| Crystal | Space group | Theory | Remark | Result |
|---|---|---|---|---|
| MgO (100) (Fm-3m) on a SrZn2As2 (10-11) (P-3m1) substrate | - | r2SCAN+rVV10 with HSE06 band edges | - | valence offset (film less substrate) -3.22 eV; conduction offset (film less substrate) 2.39 eV |
| HfGeO4 (112) (I41/a) on a ZrSiO4 (100) (I41/amd) substrate | - | r2SCAN+rVV10 with HSE06 band edges | - | valence offset (film less substrate) 0.325 eV; conduction offset (film less substrate) 0.0784 eV |
| Os(0001) on TaN-ended TaN(0001) (ε-TaN structure) | - | r2SCAN+rVV10 | - | work of separation 3.10 J/m²; work of adhesion (at most twice the metal's surface energy) 3.10 J/m²; contact angle 98.6 degrees; spacing 2.03 Å |
| I4/mmm SnF4(001) on F-43m CdTe(100) | - | r2SCAN+rVV10 | - | work of separation 0.203 J/m²; shortest distance across 2.60 Å; interface dipole 1.45 eV |
| vertical W0.5Mo0.5Se2/PtTe2 heterostructure of monolayers | - | HSE06 with r2SCAN's spin-orbit shift | - | calculated lower sheet's gap 0.646 eV; calculated upper sheet's gap 1.76 eV |
| ZnTe (111)A (F-43m) on top of Sb2Te3 (0001) (R-3m), fit 2 | - | r2SCAN+rVV10 | - | work of separation 0.368 J/m²; shortest distance across 2.95 Å; interface dipole 0.343 eV |
| I4/mmm In(110) on R-3m B6O(01-12) | - | r2SCAN+rVV10 with HSE06 band edges | this method failed a lab check: a barrier's change between two metals on one substrate | electron barrier 1.25 eV; hole barrier 1.55 eV |
| CdTe (111)B (F-43m) on top of SiS2 (100) (Ibam) | - | r2SCAN+rVV10 | - | work of separation 0.164 J/m²; shortest distance across 2.77 Å; interface dipole 0.756 eV |
| β-Al0.25In0.25Ga1.5O3/β-Al1.5In0.25Ga0.25O3 heterojunction on a (010) β-Al0.25In0.25Ga1.5O3 substrate | - | a dielectric-dependent hybrid+SOC | - | electron barrier from the first layer into the second 0.927 eV; calculated first layer's gap 4.94 eV; calculated second layer's gap 6.07 eV |
| P63/mmc Zr(10-10) on P63mc AlN(10-10) | - | r2SCAN+rVV10 with HSE06 band edges | this method failed a lab check: a barrier's change between two metals on one substrate | electron barrier 2.74 eV; hole barrier 2.91 eV |
| Pm-3m AuZn(110) on F-43m AlSb(110) | - | r2SCAN+rVV10 | - | shortest distance across 2.52 Å; interface dipole 0.517 eV |
| BaZrO3 (110) (Pm-3m) on an Y2Ti2O7 (110) (Fd-3m) substrate | - | r2SCAN+rVV10 with HSE06 band edges | - | valence offset (film less substrate) 0.321 eV; conduction offset (film less substrate) 0.498 eV |
| SiO2 (110) (I-42d) on top of ZnO (10-10) (P63mc) | - | r2SCAN+rVV10 | - | work of separation 0.777 J/m²; shortest distance across 1.65 Å; interface dipole 0.451 eV |
| Ho (0001) (P63/mmc) on top of BaSe (100) (Fm-3m) | - | r2SCAN+rVV10 | this method failed a lab check: work of separation | work of separation 0.931 J/m² |
| Ti-terminated Ti3AlC2 (0001)/In (101) interface | - | r2SCAN+rVV10 | - | work of separation 3.17 J/m²; work of adhesion (at most twice the metal's surface energy) 1.03 J/m²; contact angle 0 degrees; spacing 2.41 Å |
| rhombohedral Hg7CdInGa15O32 | R3m, no. 160 | r2SCAN+rVV10 | - | bulk modulus 178 GPa |